[optB88-vdW] Mn₂RuCoGe₂ (P6̄m2): net moment = 0.93 μB/atom
[optB86b-vdW] MnCl2 (C2/m): net moment = 0.00 μB/atom
[DFT (PBE)] CoPtPdMn (Pmmm), under uniaxial strain of -2.4% in the [010] direction: net moment = 0.00 μB/atom
[DFT-LDA] Sr₃CuFe₂O₆ (P4/mmm): net moment = 0.44 μB/atom
[rev-vdW-DF2] MnNbCl₆ (P3̄1m), at the lattice parameters of MnNbBr₆: net moment = 0.50 μB/atom
[DFT (PBEsol)] ZrCoNiSi₂ (I4̄m2) (remark: doubtful): net moment = 0.11 μB/atom
[DFT (PBEsol)] VTaO₄ (Cmc2₁), at 5 GPa: net moment = 0.33 μB/atom
[DFT (PBE)] SrFeCO2 (P4/mmm): net moment = 0.34 μB/atom
[r2SCAN+rVV10] yavapaiite-type BaMoP₂O₈, under biaxial strain of -0.8% in the (001) plane: net moment = 0.17 μB/atom
[DFT (PBEsol)] Fe3Co10Pt (P3m1): net moment = 1.66 μB/atom
[r2SCAN meta-GGA] Cs₂TlFeF₆ (Fm3̄m): net moment = 0.00 μB/atom
[DFT-LDA] VMoSe₃Te (P3m1): net moment = 0.13 μB/atom